Simulation summary

I2K2Na2O [No. 139] was studied in r²SCAN+rVV10, where its calculated energy gap equals 1.94 eV.
Within optB88-vdW, AlGaN2 [R-3m] is found to have a calculated energy gap of 1.99 eV.